Computed values

crystal; symmetry; system; method; remark; result
overlayer of CHC on Si-terminated TaSi2(10-12); -; 1.53 nm² surface supercell; rev-vdW-DF2; -; "work function (0.7 per nm²) 4.86 eV; mean Bader charge per adsorbate (0.7 per nm²) -2.35 e; work function (2.6 per nm²) 4.54 eV; mean Bader charge per adsorbate (2.6 per nm²) -2.22 e; work function (3.9 per nm²) 4.28 eV; mean Bader charge per adsorbate (3.9 per nm²) -2.05 e"
nickel silicide NiSi; Pnma; freestanding NW (wire axis ∥ [100], D = 1.19 nm), modeled as a periodic Ni24Si24 cell of 48 atoms; r2SCAN meta-GGA; this method missed its lab check on elements' work functions; work function 4.78 eV
(2×1) oxygen-covered W(110) surface (½ ML in threefold sites); -; 1.13 nm² surface unit cell; r2SCAN+rVV10; -; work function 5.13 eV
pseudomorphic Zn on clean MgO(100); -; 3 ML; r2SCAN+rVV10; -; "work function 4.39 eV; shortest distance from the first layer to substrate O 2.34 Å; Bader charge per atom of the first layer -0.03 e; magnitude of the top layer's Hirshfeld spin moment per atom 0.00 μB"
WC; P-6m2; free-standing 1.26 nm thick (10-10) film, 10 atomic layers, unlike faces with the top one C-terminated; r2SCAN meta-GGA; "this method missed its lab check on elements' work functions; magnetic here, unlike the bulk, perhaps spuriously"; work function (mean of the top and bottom faces) 5.38 eV
RhAl; Pm-3m; free-standing 4 nm thick (110) film, 19 atomic layers; RPBE on rescaled r2SCAN geometries; this method missed its lab check on elements' work functions; work function 4.75 eV
SiH-covered Si-terminated C54-TiSi2(111); -; 1.36 nm² surface supercell; rev-vdW-DF2; -; "work function (0.7 per nm²) 4.62 eV; mean Bader charge per adsorbate (0.7 per nm²) -0.25 e"
NH adlayer on the Si-terminated MoSi2(112) surface (tetragonal phase); -; 1.24 nm² surface supercell; rev-vdW-DF2; "the surface itself rearranges; at best metastable in rev-vdW-DF2; a forced packing, past saturation"; "work function (17.7 per nm²) 4.03 eV; mean Bader charge per adsorbate (17.7 per nm²) -1.44 e; work function (19.4 per nm²) 3.33 eV; mean Bader charge per adsorbate (19.4 per nm²) -1.45 e"
H adlayer on the Si-terminated CoSi2(111) surface; -; 1.12 nm² surface supercell; rev-vdW-DF2; -; "work function (10.8 per nm²) 4.57 eV; mean Bader charge per adsorbate (10.8 per nm²) -0.47 e; work function (13.5 per nm²) 4.83 eV; mean Bader charge per adsorbate (13.5 per nm²) -0.49 e; work function (16.1 per nm²) 4.82 eV; mean Bader charge per adsorbate (16.1 per nm²) -0.44 e"
an adlayer of NO on Ru(10-15); -; 1.35 nm² cell; rev-vdW-DF2; -; "work function (5.9 per nm²) 6.04 eV; mean Bader charge per adsorbate (5.9 per nm²) -0.49 e; work function (7.4 per nm²) 6.17 eV; mean Bader charge per adsorbate (7.4 per nm²) -0.54 e; work function (8.9 per nm²) 6.23 eV; mean Bader charge per adsorbate (8.9 per nm²) -0.46 e"
pseudomorphic V on Nb(110); -; 2 monolayers; r2SCAN+rVV10; -; "work function 3.64 eV; shortest distance from the first layer to substrate Nb 2.70 Å; Bader charge per atom of the first layer 0.09 e; magnitude of the top layer's Hirshfeld spin moment per atom 2.33 μB; top layer's d-band centre relative to the Fermi level 0.77 eV"
Au (100) surface, no adsorbates; -; surface unit cell of 1.34 nm²; RPBE//r2SCAN+rVV10; -; work function 4.85 eV
adlayer of IrCp on Ir(111); -; 1.61 nm² surface supercell; rev-vdW-DF2; -; "work function (2.5 per nm²) 3.90 eV; mean Bader charge per adsorbate (2.5 per nm²) 0.15 e; work function (3.1 per nm²) 3.53 eV; mean Bader charge per adsorbate (3.1 per nm²) 0.12 e; work function (3.7 per nm²) 3.32 eV; mean Bader charge per adsorbate (3.7 per nm²) 0.10 e"
pseudomorphic Re on clean Ta-terminated θ-TaN(0001); -; 3 ML; r2SCAN+rVV10; the slab's magnetism may be an artefact; "work function 4.80 eV; shortest distance from the first layer to substrate Ta 2.66 Å; Bader charge per atom of the first layer -0.42 e; magnitude of the top layer's Hirshfeld spin moment per atom 0.00 μB; top layer's d-band centre relative to the Fermi level -0.44 eV"
tantalum arsenide TaAs; I41md; freestanding NW (wire axis ∥ [100], D = 0.44 nm), modeled as a periodic TaAs2 cell of 3 atoms; RPBE on rescaled r2SCAN geometries; "this method missed its lab check on elements' work functions; the relaxation wasn't fully converged"; work function 4.24 eV
one Fe atom on free-standing pristine monolayer 1T-TiS2; -; where it lands, in a periodic sheet of 48 atoms; r2SCAN+rVV10; -; work function (on the atom's side) 5.57 eV
overlayer of N(CH3)2 on Al-terminated Al3Ti(110); -; 1.4 nm² surface supercell; rev-vdW-DF2; "the surface itself rearranges; may be far too high, as forms that rebuild the surface were set aside"; work function (7.1 per nm²) 2.63 eV
MoP; P-6m2; free-standing 0.81 nm diameter [10-10] nanowire, 20 atoms per repeat, as Mo10P10; r2SCAN meta-GGA; "this method missed its lab check on elements' work functions; partly reconstructed from the ideal cut; counted from a Fermi level inside its gap"; work function 4.58 eV
tungsten silicide WSi2; I4/mmm; unsupported (110) film with a thickness of 0.68 nm, made, 3 atomic planes, ordered array of 5.6 N adatoms per nm² on the upper surface; PBEsol on rescaled r2SCAN geometries; this method missed its lab check on elements' work functions; work function (mean of the top and bottom faces) 4.99 eV
initially clean Al(100) after adsorption of 9.4 H atoms per nm²; -; surface unit cell of 1.27 nm²; rev-vdW-DF2//r2SCAN+rVV10; r2SCAN+rVV10 missed its lab check on level shifts; "work function 4.36 eV; change in work function from the unmodified surface -0.08 eV"
Os; P63/mmc; freestanding NW (wire axis ∥ [10-10], D = 0.55 nm), 8 atoms in one repeat length; r2SCAN meta-GGA; "this method missed its lab check on elements' work functions; magnetic here, unlike the bulk, perhaps spuriously"; work function 4.70 eV
free-standing monolayer 1H-NbS2 with one S vacancy in the upper face; -; 47-atom periodic supercell; rev-vdW-DF2; -; work function (upper face) 6.08 eV
CH3 adsorbed on Rh(211); -; 1.07 nm² surface supercell; rev-vdW-DF2; "the surface itself rearranges; at best metastable in rev-vdW-DF2"; "work function (14.1 per nm²) 4.75 eV; mean Bader charge per adsorbate (14.1 per nm²) -0.15 e"
Al(ads) on Al3Ta(110) with Al termination; -; 1.4 nm² surface supercell; rev-vdW-DF2; lies above a mixture of thinner and denser layers in rev-vdW-DF2; "work function (2.2 per nm²) 4.21 eV; mean Bader charge per adsorbate (2.2 per nm²) 0.01 e; work function (4.3 per nm²) 4.29 eV; mean Bader charge per adsorbate (4.3 per nm²) 0.03 e; work function (6.5 per nm²) 4.29 eV; mean Bader charge per adsorbate (6.5 per nm²) 0.04 e"